DFT results

compound & symmetry & case & experiment & functional & remark & VBM depth below vacuum [eV] \\
\hline
Nd₃Au₃Bi₄ intermetallic & I4̄3d, No. 220 & (100) facet, terminated by 2 Bi, with Nd₂Au₂ beneath, from the bulk band edges & - & HSE & 4f levels left out & 4.5 \\
15R-ZnS & - & (101̄4) facet, Zn-terminated, with Zn and S beneath, from the bulk band edges & ZnS (phase not stated): ionisation energy = 7.5 eV (photothreshold) & HSE & - & 6.2 \\
Ba₄Sb₂SiSe₁₁ & Cmc2₁, No. 36 & (010) facet, Se-terminated, with Se beneath, from the bulk band edges & - & r2SCAN+rVV10 & - & 4.9 \\
Bi₂GeO₅ & Cmc2₁, No. 36 & (310) facet, O-terminated, with O beneath, from the bulk band edges & - & r²SCAN & - & 6.8 \\
TiV₂O₄ (titanium vanadium oxide) & Fd3̄m, No. 227 & (311) facet, terminated by half a plane of V, with 4 O beneath, from the bulk band edges & - & r2SCAN+U & - & 3.8 \\
Ga₂Se₃ (gallium selenide) & I4₁md, No. 109 & (101) facet, terminated by half a plane of Ga, with 3 Se beneath, from the bulk band edges & - & r2SCAN+rVV10 & - & 5.5 \\
NaPrTe₂ (sodium praseodymium telluride) & Fd3̄m, No. 227 & (211) facet, terminated by half a plane of NaPrTe₂, with NaPrTe₂ beneath, from the bulk band edges & - & HSE & 4f levels left out & 5.1 \\
Ba2Ge & Pnma & (100) surface, ending in Ba over Ba and 2 Ge, from the bulk band edges & - & HSE & The ionisation energy lies outside the usual range, so it may be wrong & 1.9 \\
PtSe (platinum selenide) & P4₂/mmc, No. 131 & (101) facet, Se-terminated, with 2 Pt beneath, from the bulk band edges & - & HSE & - & 6.0 \\
SrMn2As2 & I4/mmm & (001) surface, ending in half a plane of Sr over As, from the bulk band edges & - & HSE & The ionisation energy lies outside the usual range, so it may be wrong & 2.0 \\
CdZnSe2 & Cm & (010) surface, ending in CdZnSe2 over CdZnSe2, from the bulk band edges & - & r2SCAN+rVV10 & - & 5.8 \\
Y₂CaSe₂S₂ & P2/m, No. 10 & (101̄) facet, terminated by half a plane of YS₂, with Se beneath, from the bulk band edges & - & HSE & - & 6.5 \\
Mg2ZnMoN4 & I-42m & (112) surface, ending in N over Mg2ZnMo, from the bulk band edges & - & HSE & - & 7.2 \\
marcasite-type RuSb₂ & - & (001) facet, RuSb₂-terminated, with RuSb₂ beneath, from the bulk band edges & - & r²SCAN & - & 4.4 \\
GdY₁₅O₂₄ (gadolinium yttrium oxide) & C2, No. 5 & (211̄) facet, terminated by 3 O, with 3 O, 3 O, 3 O and 6 Y beneath, from the bulk band edges & - & HSE & - & 6.8 \\
BaSr3Ti4O12 & I4mm & (110) surface, ending in half a plane of O over BaSrTi2O2, from the bulk band edges & - & HSE & - & 6.8 \\
La3BiO3 & C2/m & (010) surface, ending in La3BiO3 over La3BiO3, from the bulk band edges & - & HSE & - & 2.6 \\
AlGa₂AsSe₃ & Cm, No. 8 & (001) facet, terminated by half a plane of Ga, with Se beneath, from the bulk band edges & - & HSE & - & 5.6 \\
BiMgVO₅ (bismuth magnesium vanadium oxide) & P2₁/c, No. 14 & (102̄) facet, O-terminated, with BiO, O, V, Mg and O beneath, from the bulk band edges & - & r²SCAN & - & 7.3 \\
Sr2ZnMoO6 & I4/m & (100) surface, ending in O over O, from the bulk band edges & - & HSE & - & 7.2 \\
CsSi(P2O7)F & P21 & (10-1) surface, ending in F over Si, O and CsO2, from the bulk band edges & - & HSE & - & 8.4 \\
As₂SeS₂ & P2₁/c, No. 14 & (101) facet, terminated by half a plane of As₂S₂, with AsSeS beneath, from the bulk band edges & - & HSE & - & 5.9 \\
Ba₂SrIn₂O₆ (barium strontium indium oxide) & I4/mmm, No. 139 & (103) facet, Ba-terminated, with O beneath, from the bulk band edges & - & r²SCAN & - & 3.4 \\
Hg₃BeS₄ (mercury beryllium sulfide) & I4̄2m, No. 121 & (110) facet, S-terminated, with 2 Hg beneath, from the bulk band edges & - & r²SCAN & - & 6.1 \\